r2SCAN + Kubo-Greenwood on PBEsol geometries predicts that random substitution of ruthenium by tantalum in ruthenium (P63/mmc, #194) (defect-to-lattice-site ratio 12.0:100, frozen ions, orientationally averaged) has a residual resistivity ρ_0 of 36.3 μΩ cm and a ratio of residual resistivity ρ_0 to defect content of 3.0 μΩ cm per % of sites.
LDA + Kubo-Greenwood on PBEsol geometries gives random substitution of tantalum by ruthenium in ditantalum nitride (P-3m1, #164) (Ta-site fraction 5%, overall site fraction 3.0/100, no phonons, direction-averaged) a residual resistivity ρ_0 of 56.7 μΩ cm and a ratio of residual resistivity ρ_0 to defect content of 19 μΩ cm per % of sites.
LDA + Kubo-Greenwood on PBEsol geometries predicts that randomly placed Cu atoms on Zr sites in ZrN (Fm-3m) (12.0 per 100 lattice sites, or 24% of the Zr sites, atoms at rest, averaged over directions) (remark: the lattice partly rebuilt itself on relaxing; not fully relaxed) has a residual resistivity ρ_0 of 224 μΩ cm and a ratio of residual resistivity ρ_0 to defect content of 19 μΩ cm per % of sites.
PBEsol + Kubo-Greenwood gives random substitution of molybdenum by zinc in molybdenum (Im-3m, #229) (defect-to-lattice-site ratio 12.0:100, frozen ions, orientationally averaged) a residual resistivity ρ_0 of 67.5 μΩ cm and a ratio of residual resistivity ρ_0 to defect content of 5.6 μΩ cm per % of sites.
PBEsol + Kubo-Greenwood predicts that amorphous Ni36Al54O10 (a-Ni36Al54O10) (melt-and-quench structure, atoms held fixed) (remark: the same calculation in r2SCAN missed its lab check on glasses; its elements have begun to separate, so it may depend on the cell's size; a learned potential made the glass) has a residual resistivity of 160 μΩ cm.
LDA + Kubo-Greenwood on PBEsol geometries gives randomly placed Pd atoms on Al sites in Al3Sc (Pm-3m) (2.9 per 100 lattice sites, or 4% of the Al sites, atoms at rest, averaged over directions) a residual resistivity ρ_0 of 30.1 μΩ cm and a ratio of residual resistivity ρ_0 to defect content of 10 μΩ cm per % of sites.
PBEsol + Kubo-Greenwood predicts that randomly placed Ir atoms on Ti sites in TiSi2 (Fddd) (2.9 per 100 lattice sites, or 9% of the Ti sites, atoms at rest, averaged over directions) has a residual resistivity ρ_0 of 111 μΩ cm and a ratio of residual resistivity ρ_0 to defect content of 39 μΩ cm per % of sites.
LDA + Kubo-Greenwood on PBEsol geometries predicts that random substitution of aluminum by arsenic in aluminum (Fm-3m, #225) (defect-to-lattice-site ratio 2.9:100, frozen ions, orientationally averaged) has a residual resistivity ρ_0 of 4.5 μΩ cm and a ratio of residual resistivity ρ_0 to defect content of 1.6 μΩ cm per % of sites.
LDA + Kubo-Greenwood on PBEsol geometries gives random substitution of rhodium by zirconium in rhodium metal (Fm-3m, #225) (defect-to-lattice-site ratio 2.9:100, frozen ions, orientationally averaged) a residual resistivity ρ_0 of 8.4 μΩ cm and a ratio of residual resistivity ρ_0 to defect content of 2.9 μΩ cm per % of sites.
LDA + Kubo-Greenwood on PBEsol geometries predicts that amorphous Ru65Mo35 (melt-quenched, atoms at rest) (remark: the same calculation in r2SCAN missed its lab check on glasses; a learned potential made the glass) has a residual resistivity of 96.7 μΩ cm.
LDA + Kubo-Greenwood on PBEsol geometries predicts that randomly placed Zr atoms on Si sites in NiSi (Pnma) (12.0 per 100 lattice sites, or 24% of the Si sites, atoms at rest, averaged over directions) (remark: the lattice partly rebuilt itself on relaxing; a cell changed shape, which a film might not allow; not fully relaxed) has a residual resistivity ρ_0 of 201 μΩ cm and a ratio of residual resistivity ρ_0 to defect content of 17 μΩ cm per % of sites.
LDA + Kubo-Greenwood on PBEsol geometries gives amorphous Ru60Ta15N25 (melt-quenched, atoms at rest) (remark: the same calculation in r2SCAN missed its lab check on glasses; its elements have begun to separate, so it may depend on the cell's size; a learned potential made the glass) a residual resistivity of 147 μΩ cm.
PBEsol + Kubo-Greenwood gives randomly distributed substitutional V on Al sites in nickel monoaluminide (Pm-3m, #221) (Mott two-current model, 2.8 in every 100 lattice sites, equivalent to 6% of Al sites, spins initialized ferromagnetically, lattice vibrations neglected, direction-averaged) (remark: spin mixing could raise it) a residual resistivity ρ_0 of 38.1 μΩ cm and a ratio of residual resistivity ρ_0 to defect content of 13 μΩ cm per % of sites.
LDA + Kubo-Greenwood on PBEsol geometries predicts that randomly placed C atoms on Ni sites in Ni2Al3 (P-3m1) (6.0 per 100 lattice sites, or 15% of the Ni sites, atoms at rest, averaged over directions) (remark: many defects may have changed form on relaxing; a cell changed shape, which a film might not allow) has a residual resistivity ρ_0 of 114 μΩ cm and a ratio of residual resistivity ρ_0 to defect content of 19 μΩ cm per % of sites.
r2SCAN + Kubo-Greenwood on PBEsol geometries gives randomly distributed N interstitials in cobalt monosilicide (P213, #198) (12.0 per 100 host sites, ferromagnetic initial configuration, static lattice, directionally averaged, two-current model) (remark: not checked against measurements; spin mixing could raise it; unreliable and perhaps mostly an artifact, as the method gives even the perfect crystal a sizable resistivity; the host has few or slow carriers, so it may be off severalfold; some moments ended antiparallel, which may not be the lowest order; not fully relaxed; this functional tends to overestimate metals' moments) a residual resistivity ρ_0 of 448 μΩ cm and a ratio of residual resistivity ρ_0 to defect content of 37 μΩ cm per % of sites.
PBEsol + Kubo-Greenwood gives randomly placed Ti atoms on Cu sites in Cu (Fm-3m) (2.9 per 100 lattice sites, atoms at rest, averaged over directions) a residual resistivity ρ_0 of 28.4 μΩ cm and a ratio of residual resistivity ρ_0 to defect content of 9.8 μΩ cm per % of sites.
LDA + Kubo-Greenwood on PBEsol geometries gives random substitution of iridium by hafnium in iridium (Fm-3m, #225) (defect-to-lattice-site ratio 2.9:100, frozen ions, orientationally averaged) (remark: spin-orbit coupling, which is left out, would probably raise it) a residual resistivity ρ_0 of 9.3 μΩ cm and a ratio of residual resistivity ρ_0 to defect content of 3.2 μΩ cm per % of sites.
LDA + Kubo-Greenwood on PBEsol geometries predicts that amorphous VSi2 (a-VSi2) (quenched from the melt, spins initialised parallel, no thermal vibrations, 1/ρ = 1/ρ↑ + 1/ρ↓) (remark: the same calculation in PBEsol missed its lab check on glasses; spin mixing could raise it; such Si-rich glasses come out far too low; not fully relaxed; a learned potential made the glass) has a residual resistivity of 198 μΩ cm.
LDA + Kubo-Greenwood on PBEsol geometries gives random substitution of tungsten by germanium in tungsten (Im-3m, #229) (defect-to-lattice-site ratio 12.0:100, frozen ions, orientationally averaged) (remark: spin-orbit coupling, which is left out, would probably raise it) a residual resistivity ρ_0 of 117 μΩ cm and a ratio of residual resistivity ρ_0 to defect content of 9.8 μΩ cm per % of sites.
r2SCAN + Kubo-Greenwood on PBEsol geometries predicts that randomly placed Ru atoms on Al sites in RuAl (Pm-3m) (2.8 per 100 lattice sites, or 6% of the Al sites, begun with parallel moments, atoms at rest, averaged over directions, two spin channels in parallel) (remark: spin mixing could raise it; this functional tends to overestimate metals' moments) has a residual resistivity ρ_0 of 19.0 μΩ cm and a ratio of residual resistivity ρ_0 to defect content of 6.7 μΩ cm per % of sites.
r2SCAN + Kubo-Greenwood on PBEsol geometries gives random substitution of tantalum by molybdenum in tantalum (Im-3m, #229) (defect-to-lattice-site ratio 6.0:100, frozen ions, orientationally averaged) (remark: spin-orbit coupling, which is left out, would probably raise it) a residual resistivity ρ_0 of 4.6 μΩ cm and a ratio of residual resistivity ρ_0 to defect content of 0.77 μΩ cm per % of sites.
PBEsol + Kubo-Greenwood gives random substitution of zirconium by chlorine in zirconium trialuminide (I4/mmm, #139) (tetragonal D0_23, overall defect site fraction 5.8/100, or 23% on the zirconium sublattice, frozen lattice, mean over directions) (remark: many defects may have changed form on relaxing) a residual resistivity ρ_0 of 180 μΩ cm and a ratio of residual resistivity ρ_0 to defect content of 31 μΩ cm per % of sites.
r2SCAN + Kubo-Greenwood on PBEsol geometries gives randomly placed Si vacancies in Co2Si (Pnma) (12.0 per 100 lattice sites, or 36% of the Si sites, begun with parallel moments, atoms at rest, averaged over directions, two spin channels in parallel) (remark: may be somewhat high, as the method gives the perfect crystal a resistivity too; spin mixing could raise it; unreliable and perhaps mostly an artifact, as the method gives even the perfect crystal a sizable resistivity; the host has few or slow carriers, so it may be off severalfold; any ferromagnetism of this host is weak, and may not be real; the lattice partly rebuilt itself on relaxing; a cell changed shape, which a film might not allow; not fully relaxed; this functional tends to overestimate metals' moments) a residual resistivity ρ_0 of 117 μΩ cm and a ratio of residual resistivity ρ_0 to defect content of 9.8 μΩ cm per % of sites.
PBEsol + Kubo-Greenwood gives antisite disorder in AuAl2 (Fm-3m) (long-range order parameter 0.00, where 1 is ordered and 0 random, atoms at rest, averaged over directions) (remark: not checked against measurements; the lattice partly rebuilt itself on relaxing; a cell changed shape, which a film might not allow; not fully relaxed) a residual resistivity ρ_0 of 77.1 μΩ cm.